Relaxed structures from a DFT study of interstitial H near the interface of nitrided SiO2 on 4H-SiC(11-20)

They can include metastable forms and reference structures, such as a clean host or a free molecule. Learned potentials proposed many of the starting structures, and made any amorphous part.

A periodic cell (C68H5N12O60Si107, charge -1), relaxed in r2SCAN:
252
Lattice="10.6618 0 0 0 10.0772 0 0.2082 1.0451 27.3764" pbc="T T T"
Si 2.631 0.166 0.586
C 2.721 2.13 0.559
Si 0.945 2.881 0.632
Si 8.017 0.403 0.723
Si 9.94 5.386 0.68
Si 6.197 7.814 0.703
C 6.303 9.689 0.7
Si 6.263 2.855 0.778
Si 4.585 5.286 0.771
Si 0.937 7.839 0.772
N 7.849 2.154 0.913
N 0.868 4.644 0.852
N 6.209 4.606 0.898
N 4.624 7.037 0.91
N 10.01 7.136 0.902
N 1.003 9.602 0.853
C 0.041 2.13 2.135
C 8.933 4.67 2.13
C 3.618 9.661 2.125
Si 0.076 0.24 2.17
Si 5.376 0.264 2.196
C 5.347 2.148 2.244
Si 3.581 2.745 2.197
Si 8.91 2.78 2.177
C 3.581 4.643 2.217
Si 1.816 5.275 2.2
Si 7.163 5.287 2.196
C 1.874 7.155 2.225
C 7.205 7.174 2.151
Si 3.646 7.755 2.207
Si 8.98 7.802 2.18
C 8.962 9.704 2.158
Si 2.722 0.223 3.709
Si 8.072 0.253 3.735
C 2.696 2.122 3.727
Si 0.92 2.756 3.723
C 0.936 4.649 3.749
Si 9.822 5.287 3.728
Si 6.301 7.803 3.731
C 0.941 9.691 3.742
C 6.288 9.696 3.728
C 8.065 2.155 3.753
Si 6.272 2.771 3.762
C 6.285 4.665 3.759
Si 4.494 5.278 3.759
C 4.519 7.18 3.766
C 9.832 7.189 3.751
Si 0.96 7.798 3.756
Si 0.065 0.246 5.285
Si 5.399 0.245 5.274
C 0.054 2.14 5.278
C 5.386 2.141 5.29
Si 3.603 2.757 5.276
Si 8.942 2.768 5.292
C 3.608 4.647 5.291
C 8.943 4.658 5.277
Si 1.83 5.279 5.286
Si 7.167 5.29 5.291
C 1.846 7.177 5.29
C 7.179 7.184 5.276
Si 3.625 7.803 5.292
Si 8.954 7.807 5.287
C 3.618 9.692 5.265
C 8.949 9.696 5.279
C 2.723 2.142 6.823
C 8.055 2.146 6.832
Si 0.946 2.765 6.821
Si 6.276 2.769 6.827
C 0.948 4.654 6.826
C 6.281 4.659 6.828
Si 4.502 5.285 6.828
Si 9.836 5.289 6.821
C 4.51 7.182 6.829
C 9.843 7.183 6.823
Si 0.958 7.805 6.826
Si 6.287 7.808 6.816
C 0.954 9.694 6.829
C 6.284 9.696 6.814
Si 2.73 10.325 6.818
Si 8.062 10.328 6.822
C 7.181 7.186 8.348
C 5.39 2.148 8.358
C 10.723 2.144 8.362
Si 3.613 2.769 8.37
Si 8.946 2.768 8.373
C 3.616 4.658 8.364
C 8.948 4.657 8.361
Si 1.839 5.288 8.364
Si 7.173 5.292 8.363
C 1.849 7.183 8.356
Si 3.625 7.809 8.369
Si 8.957 7.808 8.36
C 3.62 9.699 8.361
C 8.954 9.697 8.36
Si 0.069 10.327 8.376
Si 5.398 10.33 8.355
C 2.724 2.148 9.917
C 8.055 2.148 9.914
Si 0.944 2.766 9.91
Si 6.277 2.775 9.897
C 0.951 4.655 9.899
C 6.286 4.664 9.898
Si 4.51 5.293 9.901
Si 9.836 5.287 9.906
C 4.523 7.191 9.905
C 9.852 7.183 9.89
Si 0.969 7.806 9.898
Si 6.3 7.813 9.89
C 0.96 9.697 9.924
C 6.291 9.701 9.883
Si 2.736 10.328 9.916
Si 8.07 10.331 9.906
C 10.719 2.143 11.445
C 5.396 2.161 11.426
C 3.634 4.671 11.436
C 8.94 4.655 11.45
Si 1.848 5.282 11.436
Si 7.166 5.3 11.44
C 1.865 7.188 11.418
C 7.195 7.197 11.416
Si 8.983 7.814 11.432
C 8.957 9.706 11.443
Si 5.414 10.336 11.422
Si 3.606 2.779 11.466
Si 8.934 2.76 11.471
Si 3.647 7.814 11.456
C 3.627 9.711 11.459
Si 10.736 10.322 11.484
C 8.035 2.142 13.046
C 2.683 2.164 13.046
Si 0.907 2.738 13.019
Si 6.265 2.788 12.988
C 0.95 4.643 12.98
C 6.283 4.677 13.009
Si 4.498 5.309 13.002
Si 9.863 5.299 12.969
C 4.57 7.19 13.013
C 9.909 7.187 12.959
Si 1.019 7.806 12.984
Si 6.336 7.811 12.982
C 6.31 9.707 12.957
Si 8.088 10.314 13.02
Si 2.726 10.355 13.018
C 0.971 9.693 13.077
N 2.044 7.125 14.244
N 10.59 2.019 14.322
N 5.236 2.162 14.259
N 3.509 4.647 14.31
N 7.342 7.147 14.274
N 9.032 9.593 14.344
Si 1.901 5.392 14.422
Si 8.954 7.833 14.443
Si 5.375 10.476 14.391
Si 9.012 2.783 14.549
Si 3.657 2.896 14.489
Si 7.26 5.385 14.468
Si 3.625 7.842 14.502
C 3.675 9.71 14.491
C 9.021 4.686 14.552
Si 10.625 10.341 14.579
H 3.166 10.055 15.403
O 6.411 10.164 15.576
O 0.932 5.168 15.729
O 9.664 7.131 15.744
H 8.429 2.285 15.811
O 6.471 4.876 15.778
Si 9.997 5.524 15.941
O 4.275 7.364 15.897
O 3.145 2.564 16.009
O 0.486 9.895 16.063
O 4.187 4.703 17.122
Si 5.774 5.057 17.217
Si 6.48 10.056 17.167
Si 3.34 3.361 17.439
O 9.541 5.097 17.425
Si 4.745 7.619 17.445
O 5.252 9.139 17.623
O 7.881 9.412 17.58
O 5.976 6.58 17.68
Si 0.637 10.059 17.71
O 6.448 1.457 17.765
O 0.352 1.554 17.977
O 1.91 3.631 18.112
O 6.432 4.018 18.254
H 1.396 7.684 18.34
O 2.119 9.786 18.274
O 4.235 2.534 18.514
O 3.598 7.283 18.469
O 10.172 9.277 18.613
Si 5.841 2.588 18.719
Si 0.9 2.686 18.971
Si 9.825 5.007 19.024
Si 8.614 9.342 19.019
Si 2.496 8.346 19.138
O 10.234 3.497 19.411
O 0.404 5.937 19.439
O 7.991 8.053 19.776
O 8.549 5.49 19.906
O 3.792 9.175 19.986
O 8.266 10.617 19.971
O 6.301 2.351 20.231
O 1.711 2.166 20.265
O 1.808 7.85 20.624
Si 0.68 6.746 20.818
Si 8.435 6.87 20.772
Si 7.135 1.166 20.957
O 9.894 7.326 21.317
Si 4.444 9.69 21.318
O 6.052 10.089 21.321
O 3.698 0.998 21.735
Si 2.312 1.791 21.699
O 1.038 5.64 21.97
O 7.426 6.644 22.018
O 7.94 1.903 22.177
O 1.149 0.939 22.464
O 4.264 8.596 22.52
O 2.634 3.107 22.616
O 9.631 4.06 22.645
O 6.963 4.221 22.932
Si 8.26 3.243 23.036
Si 10.808 5.076 23.183
Si 6.808 5.804 23.268
O 5.277 6.315 23.544
Si 4.915 7.9 23.797
O 10.162 6.285 24.018
O 6.377 8.536 24.043
Si 1.011 10.804 24.053
Si 2.306 3.329 24.178
O 1.142 4.426 24.275
O 10.12 10.728 24.436
O 1.857 9.527 24.533
O 8.528 2.781 24.582
O 7.648 5.979 24.663
O 1.692 1.98 24.827
O 8.874 8.234 25.038
O 7.551 10.506 25.044
O 3.584 3.734 25.08
Si 9.062 6.63 25.116
O 4.009 8.225 25.126
Si 8.877 1.331 25.191
Si 7.419 8.914 25.183
Si 2.84 9.154 25.755
Si 4.036 3.99 26.602
O 9.489 6.118 26.601
O 6.902 8.383 26.62
O 3.383 10.477 26.609
O 9.172 1.325 26.781
O 5.59 3.474 26.829
H 0.404 3.611 26.781
O 4.109 5.618 26.842
O 1.902 8.351 26.811
H 5.975 11.08 27.184

A periodic cell (C68H5N12O60Si107, charge -1), relaxed in r2SCAN:
252
Lattice="10.6618 0 0 0 10.0772 0 0.2082 1.0451 27.3764" pbc="T T T"
Si 2.633 0.166 0.595
C 2.721 2.128 0.556
Si 0.945 2.879 0.632
Si 8.013 0.4 0.723
Si 9.949 5.383 0.677
Si 6.197 7.813 0.709
C 6.3 9.687 0.696
Si 6.264 2.851 0.78
N 0.874 4.641 0.846
Si 4.585 5.284 0.775
Si 0.933 7.839 0.767
N 1.002 9.602 0.843
N 7.85 2.15 0.902
N 6.209 4.604 0.892
N 4.621 7.037 0.899
N 10.006 7.134 0.891
C 0.037 2.126 2.125
C 8.93 4.666 2.116
C 7.201 7.17 2.149
C 3.615 9.657 2.122
Si 0.072 0.237 2.167
Si 5.372 0.262 2.197
C 5.343 2.145 2.24
Si 3.578 2.743 2.2
Si 8.907 2.776 2.172
C 3.579 4.641 2.214
Si 1.815 5.271 2.201
Si 7.16 5.283 2.196
C 1.871 7.152 2.213
Si 3.643 7.751 2.205
Si 8.976 7.797 2.178
C 8.958 9.699 2.15
Si 2.715 0.217 3.71
Si 8.065 0.247 3.732
C 2.689 2.117 3.721
C 8.059 2.15 3.743
Si 0.913 2.751 3.72
C 0.93 4.644 3.742
Si 9.816 5.282 3.725
C 9.825 7.183 3.743
Si 6.293 7.798 3.733
C 0.934 9.686 3.733
C 6.281 9.69 3.723
Si 6.266 2.766 3.762
C 6.28 4.66 3.754
Si 4.489 5.273 3.762
C 4.512 7.175 3.76
Si 0.953 7.793 3.752
Si 0.055 0.239 5.281
Si 5.389 0.239 5.273
C 0.044 2.133 5.268
C 5.375 2.135 5.283
Si 3.594 2.751 5.276
Si 8.932 2.761 5.288
C 3.598 4.641 5.285
C 8.932 4.651 5.267
Si 1.82 5.272 5.285
Si 7.157 5.283 5.292
C 1.835 7.17 5.28
C 7.169 7.177 5.272
Si 3.615 7.796 5.291
Si 8.944 7.799 5.284
C 3.608 9.685 5.258
C 8.939 9.688 5.271
C 2.71 2.133 6.814
C 8.041 2.137 6.821
Si 0.933 2.756 6.816
Si 6.263 2.762 6.826
C 0.934 4.645 6.816
C 6.267 4.651 6.823
Si 4.489 5.278 6.83
Si 9.822 5.28 6.817
C 4.496 7.174 6.823
C 9.829 7.174 6.814
Si 0.944 7.796 6.82
Si 6.272 7.799 6.817
C 0.941 9.685 6.819
C 6.271 9.688 6.808
Si 2.717 10.316 6.816
Si 8.049 10.319 6.818
C 10.707 2.132 8.35
C 1.832 7.172 8.342
C 7.162 7.176 8.344
C 5.374 2.138 8.351
Si 3.597 2.761 8.368
Si 8.93 2.758 8.367
C 3.599 4.649 8.359
C 8.93 4.646 8.35
Si 1.823 5.278 8.36
Si 7.154 5.284 8.366
Si 3.609 7.798 8.372
Si 8.938 7.796 8.356
C 3.604 9.689 8.352
C 8.938 9.686 8.351
Si 5.381 10.32 8.353
Si 10.715 10.316 8.371
C 2.707 2.136 9.906
C 8.035 2.135 9.901
Si 0.927 2.752 9.9
Si 6.258 2.767 9.894
C 0.929 4.641 9.887
C 6.263 4.654 9.897
Si 4.487 5.29 9.908
Si 9.815 5.275 9.898
C 4.497 7.183 9.902
C 9.831 7.17 9.879
Si 0.951 7.792 9.887
Si 6.272 7.799 9.895
C 0.943 9.682 9.912
C 6.273 9.69 9.876
Si 2.721 10.314 9.912
Si 8.049 10.317 9.899
C 10.697 2.119 11.428
C 5.376 2.153 11.42
C 8.91 4.639 11.434
C 3.611 4.663 11.439
Si 1.829 5.27 11.425
Si 7.135 5.297 11.447
C 1.841 7.173 11.392
C 7.164 7.189 11.419
Si 8.947 7.796 11.421
C 3.608 9.697 11.445
C 8.938 9.689 11.432
Si 5.392 10.324 11.418
Si 8.914 2.745 11.457
Si 3.587 2.775 11.458
Si 3.635 7.791 11.499
Si 10.717 10.299 11.475
Si 9.836 5.279 12.945
C 9.877 7.165 12.935
C 6.294 9.697 12.947
C 2.661 2.144 13.026
C 8.014 2.126 13.03
Si 0.887 2.713 12.996
Si 6.245 2.789 12.98
C 0.913 4.605 12.954
C 6.252 4.673 13.024
Si 4.462 5.352 13.021
C 4.509 7.202 13.042
Si 0.994 7.765 12.958
Si 6.256 7.791 12.998
Si 2.72 10.332 13.001
Si 8.064 10.294 13.004
C 0.957 9.664 13.074
N 1.978 7.034 14.178
N 10.571 1.997 14.31
N 5.232 2.162 14.258
N 3.477 4.615 14.311
N 7.322 7.138 14.269
N 9.011 9.572 14.335
Si 1.866 5.342 14.386
Si 8.931 7.808 14.418
Si 5.353 10.469 14.36
Si 8.99 2.764 14.523
Si 3.643 2.877 14.457
C 8.993 4.664 14.53
Si 7.234 5.386 14.468
C 3.661 9.77 14.49
Si 10.599 10.321 14.556
Si 3.348 7.943 14.889
H 3.174 10.284 15.329
O 6.368 10.146 15.574
O 0.91 5.107 15.719
O 9.649 7.1 15.729
H 8.413 2.268 15.793
O 6.515 4.919 15.842
O 4.521 7.208 15.837
Si 9.981 5.489 15.893
O 3.142 2.524 15.993
H 2.528 8.308 16.104
O 0.416 9.915 16.089
O 4.193 4.663 17.142
Si 6.431 9.995 17.146
Si 5.778 5.029 17.255
Si 3.353 3.313 17.405
O 9.53 5.051 17.394
Si 4.722 7.546 17.404
O 5.203 9.077 17.632
O 7.828 9.334 17.563
Si 0.556 9.977 17.712
O 6.439 1.371 17.808
O 5.886 6.511 17.88
O 0.391 1.452 18.118
O 1.924 3.581 18.092
O 6.434 3.953 18.264
O 1.975 9.488 18.318
O 3.448 7.33 18.392
O 4.227 2.471 18.498
O 10.115 9.144 18.587
Si 5.833 2.53 18.718
Si 0.954 2.664 19.001
Si 9.875 5.018 18.965
Si 8.556 9.28 18.995
O 0.439 6.039 19.288
Si 2.786 8.487 19.296
O 10.331 3.54 19.439
O 7.913 8.025 19.788
O 8.631 5.486 19.906
O 8.277 10.579 19.94
O 3.997 9.257 20.048
O 6.287 2.298 20.241
O 1.809 2.155 20.275
O 1.835 7.87 20.468
Si 0.685 6.777 20.709
Si 8.456 6.865 20.756
Si 7.213 1.183 20.959
O 9.929 7.396 21.218
Si 4.58 9.748 21.459
O 6.165 10.12 21.475
Si 2.361 1.812 21.733
O 3.748 1.004 21.81
O 1.05 5.696 21.873
O 7.491 6.63 22.028
O 8.065 1.947 22.116
O 1.185 0.96 22.469
O 4.309 8.572 22.54
O 2.677 3.137 22.62
O 9.698 4.101 22.633
O 7.02 4.215 22.922
Si 8.339 3.266 23.021
Si 0.197 5.146 23.138
Si 6.859 5.792 23.276
O 5.321 6.296 23.547
Si 4.949 7.871 23.839
O 10.195 6.353 23.96
O 6.401 8.522 24.06
Si 1.034 10.834 24.064
Si 2.331 3.378 24.18
O 1.223 4.535 24.22
O 10.146 10.712 24.438
O 1.921 9.578 24.519
O 8.594 2.782 24.556
O 7.705 5.973 24.657
O 1.657 2.052 24.815
O 8.898 8.25 25.038
O 7.572 10.515 25.006
O 3.611 3.738 25.082
Si 9.113 6.649 25.102
O 4.015 8.208 25.134
Si 8.903 1.33 25.186
Si 7.444 8.926 25.195
Si 2.858 9.162 25.768
Si 4.044 3.989 26.616
O 9.547 6.118 26.569
O 6.92 8.396 26.623
O 3.397 10.484 26.61
O 9.17 1.318 26.774
O 5.596 3.472 26.825
H 0.413 3.616 26.771
O 4.112 5.618 26.839
O 1.888 8.363 26.789
H 5.968 11.078 27.182

A periodic cell (C68H5N12O60Si107, net moment 1 μB), relaxed in r2SCAN:
252
Lattice="10.6618 0 0 0 10.0772 0 0.2082 1.0451 27.3764" pbc="T T T"
Si 2.633 0.168 0.598
C 2.721 2.129 0.559
Si 0.945 2.88 0.633
Si 8.013 0.399 0.727
Si 9.949 5.385 0.674
Si 6.196 7.815 0.71
C 6.299 9.688 0.701
Si 6.264 2.852 0.782
Si 4.584 5.285 0.777
Si 0.934 7.84 0.771
N 1.003 9.603 0.849
N 7.849 2.15 0.907
N 0.873 4.642 0.851
N 6.208 4.605 0.896
N 4.621 7.038 0.905
N 10.007 7.135 0.897
C 0.037 2.127 2.13
C 8.929 4.667 2.118
C 3.614 9.658 2.129
Si 0.071 0.237 2.17
Si 5.371 0.263 2.2
C 5.343 2.146 2.244
Si 3.578 2.744 2.201
Si 8.907 2.777 2.174
C 3.578 4.641 2.219
Si 1.814 5.272 2.203
Si 7.16 5.284 2.196
C 1.87 7.153 2.222
C 7.2 7.171 2.153
Si 3.641 7.752 2.209
Si 8.976 7.798 2.18
C 8.958 9.699 2.158
Si 2.713 0.218 3.712
Si 8.064 0.248 3.735
C 2.688 2.118 3.726
C 8.058 2.151 3.748
Si 0.912 2.751 3.721
C 0.928 4.644 3.746
Si 9.815 5.283 3.724
Si 6.292 7.798 3.734
C 0.932 9.686 3.741
C 6.28 9.691 3.729
Si 6.265 2.767 3.762
C 6.278 4.661 3.758
Si 4.488 5.274 3.763
C 4.511 7.175 3.768
C 9.824 7.183 3.751
Si 0.951 7.793 3.757
Si 0.053 0.239 5.284
Si 5.386 0.239 5.273
C 0.042 2.133 5.274
C 5.373 2.135 5.287
Si 3.591 2.751 5.276
Si 8.93 2.761 5.288
C 3.595 4.641 5.291
C 8.93 4.651 5.271
Si 1.817 5.273 5.285
Si 7.155 5.284 5.29
C 1.833 7.17 5.294
C 7.167 7.178 5.278
Si 3.612 7.797 5.293
Si 8.942 7.8 5.288
C 3.606 9.686 5.266
C 8.938 9.688 5.279
C 2.706 2.134 6.821
C 8.038 2.137 6.826
Si 0.929 2.757 6.817
Si 6.26 2.762 6.823
C 0.93 4.645 6.821
C 6.263 4.651 6.825
Si 4.485 5.278 6.828
Si 9.819 5.28 6.816
C 4.494 7.175 6.832
C 9.827 7.174 6.826
Si 0.942 7.797 6.83
Si 6.271 7.8 6.816
C 0.939 9.685 6.829
C 6.268 9.688 6.814
Si 2.713 10.318 6.816
Si 8.046 10.32 6.819
C 5.367 2.139 8.353
C 10.702 2.131 8.357
Si 3.591 2.761 8.366
Si 8.924 2.757 8.366
C 8.924 4.647 8.354
C 3.592 4.65 8.364
Si 1.816 5.278 8.357
Si 7.15 5.284 8.359
C 1.83 7.172 8.368
C 7.161 7.177 8.35
Si 3.604 7.801 8.369
Si 8.939 7.797 8.361
C 3.6 9.691 8.362
C 8.935 9.686 8.361
Si 5.377 10.323 8.35
Si 10.712 10.314 8.374
C 2.697 2.14 9.916
C 8.026 2.134 9.905
Si 0.916 2.753 9.903
Si 6.249 2.767 9.888
C 0.921 4.644 9.887
C 6.25 4.656 9.892
Si 4.479 5.286 9.901
Si 9.806 5.273 9.898
C 4.498 7.184 9.909
C 9.832 7.168 9.897
Si 0.948 7.789 9.913
Si 6.277 7.806 9.886
C 0.941 9.677 9.925
C 6.267 9.693 9.883
Si 2.712 10.321 9.911
Si 8.047 10.317 9.901
C 10.682 2.104 11.427
C 5.362 2.157 11.42
C 8.883 4.642 11.429
C 3.598 4.665 11.444
Si 1.821 5.269 11.434
Si 7.117 5.295 11.431
C 7.171 7.19 11.416
Si 8.965 7.794 11.436
C 8.932 9.683 11.445
Si 5.387 10.334 11.414
Si 8.902 2.745 11.455
Si 3.573 2.775 11.461
C 1.844 7.171 11.454
Si 3.619 7.812 11.452
C 3.599 9.708 11.459
Si 10.71 10.29 11.478
C 0.795 4.521 12.784
C 7.994 2.127 13.027
Si 0.863 2.69 13.007
Si 6.229 2.795 12.969
C 6.215 4.682 13.005
Si 4.425 5.318 13.011
Si 9.797 5.277 12.954
C 4.54 7.203 13.01
C 9.892 7.162 12.982
Si 1.016 7.764 13.039
Si 6.308 7.812 12.968
C 6.282 9.708 12.956
Si 8.059 10.3 13.006
Si 2.699 10.359 13.01
C 2.652 2.164 13.052
C 0.95 9.67 13.089
N 10.542 1.992 14.321
N 5.215 2.189 14.259
N 3.454 4.668 14.347
N 7.299 7.142 14.268
N 8.995 9.575 14.348
Si 7.194 5.381 14.444
N 2.059 7.211 14.366
Si 8.913 7.814 14.44
Si 5.361 10.512 14.376
Si 8.956 2.756 14.522
Si 3.621 2.913 14.485
C 8.916 4.652 14.508
Si 3.655 7.927 14.48
C 3.669 9.764 14.488
Si 10.585 10.321 14.564
Si 2.22 5.68 15.184
H 3.15 10.101 15.394
O 0.744 5.038 15.469
O 6.369 10.171 15.584
H 8.382 2.266 15.793
O 6.478 4.918 15.819
O 9.593 7.088 15.758
Si 9.884 5.465 15.86
O 4.38 7.438 15.863
O 3.171 2.538 16.026
O 0.438 9.883 16.077
H 2.622 5.96 16.542
O 4.267 4.631 17.203
Si 6.497 10.06 17.159
Si 5.83 5.044 17.271
O 9.537 5.008 17.378
Si 4.767 7.639 17.423
Si 3.417 3.286 17.46
O 7.888 9.38 17.553
O 5.272 9.15 17.682
Si 0.576 9.968 17.704
O 6.541 1.452 17.778
O 5.932 6.571 17.774
O 0.456 1.446 18.099
O 1.983 3.577 18.122
O 2.011 9.425 18.223
O 6.506 4.01 18.304
O 3.524 7.361 18.417
O 4.311 2.45 18.529
O 10.152 9.144 18.6
Si 5.921 2.566 18.739
Si 0.991 2.652 19.012
Si 9.887 4.998 18.956
Si 8.588 9.275 19.004
O 0.446 6.029 19.264
Si 2.797 8.502 19.304
O 10.358 3.523 19.424
O 7.921 8.001 19.742
O 8.642 5.469 19.889
O 8.312 10.557 19.968
O 3.965 9.319 20.06
O 1.84 2.124 20.277
O 6.369 2.314 20.251
O 1.829 7.87 20.44
Si 0.683 6.77 20.692
Si 8.457 6.852 20.736
Si 7.252 1.175 20.987
O 9.928 7.397 21.186
Si 4.586 9.768 21.477
O 6.175 10.125 21.462
Si 2.375 1.815 21.755
O 3.775 1.029 21.855
O 1.047 5.697 21.858
O 7.488 6.624 22.003
O 8.095 1.932 22.148
O 1.197 0.957 22.475
O 4.319 8.569 22.528
O 2.665 3.156 22.62
O 9.71 4.103 22.641
O 7.033 4.213 22.915
Si 8.353 3.269 23.04
Si 0.204 5.157 23.14
Si 6.866 5.792 23.266
O 5.329 6.299 23.538
Si 4.954 7.872 23.837
O 10.2 6.373 23.947
O 6.403 8.529 24.057
Si 1.033 10.841 24.072
Si 2.33 3.392 24.186
O 1.234 4.561 24.224
O 10.144 10.721 24.438
O 1.919 9.586 24.53
O 8.599 2.795 24.578
O 7.716 5.981 24.641
O 1.651 2.066 24.815
O 8.899 8.26 25.041
O 7.57 10.524 25.012
O 3.615 3.741 25.084
Si 9.119 6.661 25.096
O 4.015 8.212 25.128
Si 8.904 1.335 25.196
Si 7.443 8.934 25.197
Si 2.861 9.163 25.772
Si 4.045 3.99 26.618
O 9.553 6.124 26.562
O 6.917 8.399 26.623
O 3.399 10.485 26.616
O 9.174 1.314 26.783
O 5.597 3.472 26.829
H 0.41 3.616 26.775
O 4.111 5.619 26.843
O 1.894 8.362 26.797
H 5.969 11.081 27.187
